Computed values

At the r2SCAN with semicore states level, an O atom (bonded to 1 In, 1 Ga and 2 Zn at 1.84 to 2.15 Å) in amorphous In-Ga-Zn oxide (In:Ga:Zn = 3:1:1) (defect-free, quenched sample 2) (remark: such values missed their lab check; a learned potential made the glass; the sign means little, as η is near 1) shows a quadrupole coupling C_Q of ¹⁷O of -2.56 MHz.